Q: What does r2SCAN meta-GGA give for PtCu3 in I4132?
A: The density is 12.68 g/cm³, the energy above competing phases is 81 meV/atom, the cohesive energy is 4.42 eV/atom and the states at Fermi level is 0.39 per eV per atom.

Task: estimate the r2SCAN meta-GGA result for Zr3Ti4Al13 in P4/mmm.
Answer: density 4.05 g/cm³, energy above competing phases 71 meV/atom, cohesive energy 4.58 eV/atom and states at Fermi level 0.42 per eV per atom

Task: estimate the r2SCAN meta-GGA result for BaYScTe4 in Pnma.
Answer: density 5.42 g/cm³, energy above competing phases 4 meV/atom and cohesive energy 4.50 eV/atom

Q: What does DFT (PBEsol) give for SrY3Si4 in Pmmn?
A: The density is 4.34 g/cm³, the energy above competing phases is 19 meV/atom and the states at Fermi level is 0.49 per eV per atom.

Q: What does rev-vdW-DF2 give for WMoS4 in Amm2?
A: The density is 6.28 g/cm³ and the energy above competing phases is -2 meV/atom.

Q: What does r2SCAN meta-GGA give for Pb2Zr2O7 in Fd-3m?
A: The density is 7.63 g/cm³, the energy above competing phases is 183 meV/atom, the cohesive energy is 5.69 eV/atom and the states at Fermi level is 0.22 per eV per atom.

Task: estimate the r2SCAN meta-GGA result for LiAl16Te8S16 in Cm.
Answer: density 3.15 g/cm³, energy above competing phases 44 meV/atom and cohesive energy 4.04 eV/atom

Q: What does r2SCAN meta-GGA give for LiCuMgSiS4 in I-4?
A: The density is 2.68 g/cm³, the energy above competing phases is 4 meV/atom and the cohesive energy is 4.05 eV/atom.

Q: What does r²SCAN+rVV10 give for rock-salt lanthanum antimonide in Fm-3m?
A: The density is 6.21 g/cm³, the cohesive energy is 5.03 eV/atom and the states at Fermi level is 0.072 per eV per atom.
In the lab, LaSb (Fm-3m) shows a cohesive energy of 913 kJ/mol (heats of formation).

Q: What does r2SCAN meta-GGA give for Li3Ga4SbTe6 in R3?
A: The density is 4.74 g/cm³, the energy above competing phases is 4 meV/atom and the cohesive energy is 2.97 eV/atom.

Q: What does r2SCAN meta-GGA give for Ba3Nb6Si4O26 in P-62m?
A: The density is 4.55 g/cm³, the energy above competing phases is -14 meV/atom and the cohesive energy is 6.62 eV/atom.

Task: estimate the r2SCAN meta-GGA result for Sr2CaSc2O6 in I4/mmm.
Answer: density 4.21 g/cm³ and cohesive energy 6.18 eV/atom

Q: What does r2SCAN meta-GGA give for Hf15N16 in Im-3m?
A: The density is 13.12 g/cm³, the energy above competing phases is 27 meV/atom, the cohesive energy is 7.44 eV/atom and the states at Fermi level is 0.26 per eV per atom.

Task: estimate the DFT (PBEsol) result for LaY3Hf2Ta2N10 in Pm.
Answer: density 9.04 g/cm³ and energy above competing phases 36 meV/atom

Q: What does r2SCAN meta-GGA give for LiCu3TiTe4 in P-43m?
A: The density is 5.56 g/cm³, the energy above competing phases is -4 meV/atom and the cohesive energy is 3.55 eV/atom.

Task: estimate the r2SCAN meta-GGA result for CoGeAs2 in Cmce.
Answer: density 7.39 g/cm³, energy above competing phases 321 meV/atom, cohesive energy 3.46 eV/atom and states at Fermi level 0.44 per eV per atom

Q: What does r2SCAN meta-GGA give for CmBO3 in R-3c?
A: The density is 7.78 g/cm³, the energy above competing phases is 41 meV/atom and the cohesive energy is 6.85 eV/atom.

Q: What does r2SCAN meta-GGA give for Ti5VC3 in C2/m?
A: The density is 4.72 g/cm³, the energy above competing phases is 58 meV/atom, the cohesive energy is 6.36 eV/atom and the states at Fermi level is 0.57 per eV per atom.

Task: estimate the r²SCAN+rVV10 result for Rh3InBi2 in P6/mmm.
Answer: density 11.32 g/cm³, energy above competing phases 142 meV/atom, cohesive energy 4.37 eV/atom and states at Fermi level 0.37 per eV per atom

Q: What does r2SCAN meta-GGA give for V3(PO4)2 in P4332?
A: The density is 4.26 g/cm³, the energy above competing phases is 69 meV/atom and the cohesive energy is 5.76 eV/atom.

Task: estimate the r2SCAN meta-GGA result for Ni2HfGa in Fm-3m.
Answer: density 11.15 g/cm³, energy above competing phases 55 meV/atom, cohesive energy 5.20 eV/atom and states at Fermi level 0.68 per eV per atom

Q: What does r2SCAN meta-GGA give for V6CrHg2 in I4/mmm?
A: The density is 9.22 g/cm³, the energy above competing phases is 76 meV/atom, the cohesive energy is 3.53 eV/atom and the states at Fermi level is 0.80 per eV per atom.

Q: What does r²SCAN+rVV10 give for BiSbS3 in P213?
A: The density is 5.25 g/cm³ and the cohesive energy is 3.18 eV/atom.

Task: estimate the r2SCAN meta-GGA result for Pa3ZrN4 in Cmmm.
Answer: density 12.20 g/cm³, energy above competing phases 17 meV/atom, cohesive energy 7.31 eV/atom and states at Fermi level 0.48 per eV per atom